Relaxed structures from a DFT study of the aqueous cleavage of the Zn-Te bond of Zn(OH)(H2O)2-TeH (a cluster model of ZnTe) by acid hydrolysis with H3O⁺; 3 further explicit waters, hydrolysis

They can include metastable forms and fragments. Learned potentials proposed many of the starting structures.

The reactants' complex (15 H, 7 O, 1 Te and 1 Zn atoms, charge +1, singlet), relaxed in B3LYP-D4 in a continuum of water:
24
pbc="F F F"
O -0.543 1.447 -0.636
Zn 1.404 0.855 -0.308
O 1.586 1.856 1.484
O 1.129 -1.012 0.535
Te 2.88 1.022 -2.393
O -0.749 -0.145 -2.861
O -2.029 0.005 1.132
O -1.119 -1.855 -0.704
O 0.087 0.103 2.864
H -1.153 1.058 0.041
H 1.09 1.336 2.172
H 2.495 1.954 1.813
H 0.858 -0.879 1.471
H 0.352 -1.449 0.097
H 3.722 -0.36 -1.991
H -1.247 -0.074 -3.691
H 0.192 -0.061 -3.107
H -0.804 1.023 -1.487
H -2.985 0.111 1.253
H -1.906 -0.786 0.558
H -1.343 -2.774 -0.912
H -1.065 -1.378 -1.565
H -0.05 -0.083 3.805
H -0.801 0.086 2.433

The products' complex (15 H, 7 O, 1 Te and 1 Zn atoms, charge +1, singlet), relaxed in B3LYP-D4 in a continuum of water:
24
pbc="F F F"
O 1.258 -1.85 1.312
Zn 0.809 -0.817 -0.468
O 1.403 0.9 0.488
O -1.23 -1.015 -0.364
Te -0.302 0.437 3.581
O -0.097 2.552 -1.107
O 1.848 -2.276 -1.474
O 0.734 0.262 -2.277
O -1.996 1.41 0.502
H 0.868 -2.737 1.386
H 0.984 0.9 1.384
H 1.028 1.687 0.024
H -1.518 -1.675 0.288
H -1.627 -0.15 -0.063
H -1.518 -0.62 3.139
H 0.912 -1.34 2.086
H -0.909 2.336 -0.592
H -0.138 3.495 -1.325
H 1.849 -3.167 -1.086
H 1.641 -2.39 -2.417
H 0.167 -0.133 -2.958
H 0.366 1.162 -2.094
H -2.93 1.645 0.629
H -1.604 1.385 1.405

The products' complex (15 H, 7 O, 1 Te and 1 Zn atoms, charge +1, singlet), relaxed in B3LYP-D4 in a continuum of water:
24
pbc="F F F"
O -0.214 -0.285 2.347
Zn -0.442 0.503 0.391
O -0.643 2.514 1.085
O -2.563 0.334 0.602
Te 2.853 -2.028 1.998
O 1.666 0.838 0.284
O -0.248 -1.501 -0.304
O -0.733 1.183 -1.595
O 0.141 -1.009 -2.982
H -0.111 0.4 3.029
H 0.131 2.842 1.572
H -1.401 2.664 1.674
H -3.041 0.374 -0.243
H -2.855 -0.491 1.023
H 2.289 -3.106 0.851
H 0.62 -0.819 2.384
H 2.132 0.068 0.699
H 2.002 0.88 -0.627
H -0.055 -1.508 -1.271
H 0.52 -1.922 0.124
H -0.276 2.014 -1.8
H -0.402 0.518 -2.246
H 1.044 -1.037 -3.337
H -0.416 -1.427 -3.659
